First-principles data

a dielectric-dependent hybrid + SOC run on SrGeO3/KNb0.75Sb0.25O3 heterostructure on a (001) SrTiO3 substrate (remark: this method failed a lab check: barrier for electrons) finished: CBM of KNb0.75Sb0.25O3 relative to SrGeO3 = 0.558 eV
HSE06 + SOC run on AlN/Al0.5Ga0.5N heterostructure on a (0001) Al0.6875Ga0.3125N substrate (remark: this method failed a lab check: barrier for holes) finished: VBM of AlN relative to Al0.5Ga0.5N = -0.327 eV
DFT-r2SCAN run on ErSi on AlSb(110) finished: interface energy per unit area = 0.49 J/m²
r²SCAN+rVV10 run on Ga2O3(100) (C2/m) with a TiO2(100) (P42/mnm) overlayer finished: work of separation = 0.71 J/m², shortest film–substrate distance = 1.92 Å, interface dipole = 0.55 eV
r²SCAN+rVV10 run on Pm-3m BaMoO3(110) on P63/mmc CrSb(10-10) finished: shortest film–substrate distance = 1.88 Å, contact potential difference Φ(BaMoO3) − Φ(CrSb) = -1.49 eV
r²SCAN with HSE06 band edges run on IrSn/AlGaSb2(110) contact (remark: this method failed its lab check) finished: electron barrier height = 0.45 eV, hole barrier height = 0.40 eV
r²SCAN+rVV10 run on TiN(100) (Fm-3m) with a Mg(OH)2(0001) (P-3m1) overlayer (remark: this method missed its lab check) finished: out-of-plane optical permittivity ε∞,⊥ of the film = 2.55
r²SCAN+rVV10 with HSE06 band edges run on Mg2PN3(100) (Cmc21) on a SnO2(101) (P42/mnm) substrate finished: VBM of Mg2PN3 relative to SnO2 = 1.01 eV, CBM of Mg2PN3 relative to SnO2 = 3.30 eV
r²SCAN+rVV10 run on In(101) on a Ti2N(101) (anti-rutile type) substrate (remark: this method failed its lab check) finished: work of separation = 2.43 J/m², Wad (capped at 2γ_metal) = 1.03 J/m², contact angle (CA) = 0 °
r²SCAN+rVV10 run on MnBi(10-10) (P63/mmc) with an YPd3(110) (Pm-3m) overlayer finished: work of separation = 2.65 J/m², shortest film–substrate distance = 2.79 Å, contact potential difference Φ(YPd3) − Φ(MnBi) = -0.46 eV
r²SCAN+rVV10 run on Cr(110) on Pt2Si(101) (ThH2 structure) finished: work of separation = 3.69 J/m², Wad (capped at 2γ_metal) = 3.69 J/m², contact angle (CA) = 80 °, interfacial distance = 2.08 Å
r²SCAN+rVV10 run on BAs(110) (F-43m) with a NdGa2(10-11) (P6/mmm) overlayer (remark: this method failed a lab check: work of separation) finished: work of separation = 1.60 J/m²
r²SCAN+rVV10 run on Cd(0001) on a Pt2Si(100) (ThH2 type) substrate finished: work of separation = 1.87 J/m², Wad (capped at 2γ_metal) = 0.92 J/m², contact angle (CA) = 0 °, interfacial distance = 2.27 Å
r²SCAN+rVV10 run on F-43m BeTe(110) on Pnma PrScO3(100) finished: work of separation = 1.74 J/m², shortest film–substrate distance = 1.54 Å, interface dipole = 1.39 eV
DFT-r2SCAN run on ScNiSi on BP(001) finished: interface energy per unit area = 1.01 J/m²
DFT-r2SCAN run on crystalline HfWN2 on amorphous ZrO2 with 7 O/nm² between them (remark: a learned potential made the glass) finished: vacuum work function of the electrode cleaved from the insulator = 5.428 eV
a dielectric-dependent hybrid + SOC run on CaHf0.25Sn0.75O3/PbSnO3 heterostructure on a (001) NdScO3 substrate finished: VBM of CaHf0.25Sn0.75O3 relative to PbSnO3 = -1.284 eV, computed bandgap of CaHf0.25Sn0.75O3 = 5.492 eV, computed bandgap of PbSnO3 = 3.064 eV
r²SCAN+rVV10 run on TiAlN2(001) (P4/mmm) [rock salt (100)] with a NiSi(111) (Pnma) overlayer finished: work of separation = 2.99 J/m², shortest film–substrate distance = 1.95 Å, contact potential difference Φ(NiSi) − Φ(TiAlN2) = 2.86 eV
r²SCAN+rVV10 run on R32 Ni3Se2(10-11) on C2/m AlNbO4(001) finished: shortest film–substrate distance = 2.10 Å, interface dipole = 0.64 eV
r²SCAN+rVV10 run on C2/m TaAs2(20-1) on Pm-3m ScPd3(110) finished: work of separation = 2.74 J/m², shortest film–substrate distance = 2.32 Å, contact potential difference Φ(TaAs2) − Φ(ScPd3) = 0.89 eV
r²SCAN+rVV10 with HSE06 band edges run on BaS3(001) (P-421m) on a GeAsSe(001) (Pnna) substrate finished: VBM of BaS3 relative to GeAsSe = -0.03 eV, CBM of BaS3 relative to GeAsSe = 0.15 eV
HSE06 + SOC run on In0.1875Ga0.8125As0.5P0.5/Al0.0625Ga0.9375As on GaAs(001) finished: CBM of Al0.0625Ga0.9375As relative to In0.1875Ga0.8125As0.5P0.5 = -0.061 eV, VBM of In0.1875Ga0.8125As0.5P0.5 relative to Al0.0625Ga0.9375As = -0.159 eV, computed bandgap of In0.1875Ga0.8125As0.5P0.5 = 1.594 eV, computed bandgap of Al0.0625Ga0.9375As = 1.373 eV
r²SCAN+rVV10 with HSE06 band edges run on NiGe(101) (Pnma) on an Ag3AsS4(010) (Pmn21) substrate (remark: this method failed a lab check: a barrier's change between two metals on one substrate) finished: electron barrier height = 0.38 eV, hole barrier height = 1.21 eV
r²SCAN+rVV10 run on R3m MoS2(0001) on P31c Si3N4(10-10) finished: work of separation = 0.66 J/m², shortest film–substrate distance = 2.31 Å, interface dipole = -0.93 eV
HSE06 + SOC run on In0.9375Al0.0625As0.9375Sb0.0625/AlSb heterostructure on a (001) AlSb substrate finished: CBM of AlSb relative to In0.9375Al0.0625As0.9375Sb0.0625 = 1.398 eV, VBM of In0.9375Al0.0625As0.9375Sb0.0625 relative to AlSb = -0.069 eV, computed bandgap of In0.9375Al0.0625As0.9375Sb0.0625 = 0.214 eV, computed bandgap of AlSb = 1.543 eV
r²SCAN with HSE06 band edges run on WIr/InGaAs2(001) contact (remark: this method failed its lab check) finished: electron barrier height = 0.15 eV, hole barrier height = 0.37 eV
DFT-r2SCAN run on TiAl/N-terminated diamond(001) contact finished: interface energy per unit area = 0.76 J/m²
DFT-r2SCAN run on PtGe2/Ge(111) contact finished: interface energy per unit area = 0.94 J/m²
r²SCAN+rVV10 with HSE06 band edges run on Pm-3m TbZn(110) on P-3m1 CaZn2P2(0001) (remark: this method failed a lab check: a barrier's change between two metals on one substrate; 4f levels left out) finished: electron barrier height = 0.97 eV, hole barrier height = 0.52 eV
r²SCAN+rVV10 run on ZnAs(001) (Pbca) with a MoSi2(101) (I4/mmm) overlayer (remark: this method failed a lab check: work of separation) finished: work of separation = 1.65 J/m²
r²SCAN+rVV10 run on CuZn(110) on a Mo5Si3(101) (W5Si3 type) substrate finished: work of separation = 3.17 J/m², Wad (capped at 2γ_metal) = 3.17 J/m², contact angle (CA) = 15 °, interfacial distance = 1.80 Å
r²SCAN with HSE06 band edges run on VP4/F-terminated diamond(001) contact (remark: this method failed its lab check) finished: electron barrier height = 2.03 eV, hole barrier height = 3.27 eV